Formula, Space group, System, measured, Theory, Remark, Result
Cd₂SSe, "R3̄m, rhombohedral", "(112̄0)-oriented surface, 4.0 Å thick layer", -, DFT (PBE), -, ionization potential 5.4 eV
In4Te2SeS, P3m1, "neutral Te vacancy (site 1 of 2), 32-atom cell, from the pure elements", -, PET-OMat-S+D3(BJ) (machine-learned potential), -, defect formation energy 1.8 eV
Sc₂In₃AlN₆, "C2/m, monoclinic", -, -, PET-OMAD-S (machine-learned potential), -, energy of formation -0.8 eV per atom
Cu2HgSiSe4, I-4, "Al substituting for Si, 1 in 4", -, rVV10, doubtful: it includes the strain energy of another functional's geometry, substitution energy -1.2 eV
Ta₃Zr₃Sn₂, "Pmm2, orthorhombic", -, -, DFT (PBEsol), -, density 11.11 g/cm³; mean distance to the nearest neighbour 2.740 Å; lattice constant a 5.346 Å; lattice constant b 5.436 Å; lattice constant c 5.421 Å; mean distance from Zr to its 14 nearest neighbours 3.147 Å
Ga₂Al₃, "C2/m, monoclinic", "Sn_Ga, 1/16 substitution", -, DFT (r2SCAN), doubtful: it includes the strain energy of another functional's geometry, substitution energy 0.7 eV
In₃GaPSb₃, "Pmm2, orthorhombic", "neutral Va_Sb (site 2 of 3), supercell size: 32 atoms, reference: pure elements", -, DFT (r2SCAN), doubtful: it includes the strain energy of another functional's geometry, defect formation energy 2.4 eV
HfGeTe4, Cmc21, "neutral Ge interstitial, 36-atom cell, from the pure elements", -, PBE+D3(BJ), doubtful, defect formation energy 1.8 eV
InScN₂, "Cm, monoclinic", "neutral Va_N (site 3 of 6), 36 atoms per supercell", -, DFT (PBEsol), -, net spin moment of the cell 1 μB; largest spin moment on one atom 0.061 μB
Sn₂NBr, -, 2D slab, -, DFT (PBE), -, electron affinity 4.7 eV
CoCu, "P4/mmm, tetragonal", -, -, RPBE, -, density of states within about 0.4 eV of the Fermi level 1.044 states/eV per atom; spin polarisation near the Fermi level -68.96 %; largest spin moment on one atom 1.773 μB
GeSi₂, "I4̄m2, tetragonal", -, -, rev-vdW-DF2, -, computed widest gap near the Fermi level 0.588 eV; computed gap between filled and empty levels 0.588 eV
CsH₂PO₄, "P2₁/m, monoclinic", "neutral Oᵢ, 32 atoms per supercell", -, mBJ, doubtful: the cell's symmetry or starting geometry may have kept it from a lower structure, largest spin moment on one atom 1.493 μB
AgBiO2, Pmc21, "(110) surface, 10.6 Å film", -, DFT (PBEsol), -, ionization potential 4.3 eV
α-SnO, -, -, formation enthalpy -285.8 kJ/mol (romarchite), MACE-MPA-0 (machine-learned potential), doubtful: it includes the strain energy of another functional's geometry, energy of formation -1.4 eV per atom
In₂Al₂P₃As, "Pm, monoclinic", -, -, DFT (PBEsol), -, computed widest gap near the Fermi level 0.942 eV; computed gap between filled and empty levels 0.942 eV
HfZrN2, P-6m2, "C substituting for N, 12.5% C", -, DFT (r2SCAN), -, density of states within about 0.4 eV of the Fermi level 0.228 states/eV per atom
Zr4TiC5, C2/m, "neutral C vacancy (next to 2 Ti and 4 Zr), 30-atom cell", -, DFT (PBEsol), doubtful, density of states within about 0.4 eV of the Fermi level 0.210 states/eV per atom
Au2S3, Fdd2, -, -, DFT (PBE), doubtful: the gap is so narrow that the bands may be crossed or inverted, computed smallest direct gap 0.085 eV
Fe₂NiGaN, "P4/mmm, tetragonal", -, -, DFT (PBE), -, volume 11 Å³ per atom
diamond cubic Si, Fd-3m, "(001) surface, 15.0 Å film, hydrogen-capped", -, AM05, doubtful, electron affinity 4.3 eV
InGaAlSb₃, "P3m1, trigonal", "Zn_In, (0001) biaxial strain ε_∥ = +1% (ordered-cell indexing), 1 of 4 sublattice sites", -, PET-MAD-S 1.6 (machine-learned potential), -, substitution energy 0.3 eV
MgZnHgTe₃, "Imm2, orthorhombic", "(100)-oriented surface, 6.7 Å thick layer", -, DFT (PBE), -, computed band gap 1.6 eV
HfZrO₄, "Pmmn, orthorhombic", "(100)-oriented surface, 7.2 Å thick layer", -, r2SCAN+D3(BJ), -, surface energy 1.5 J/m²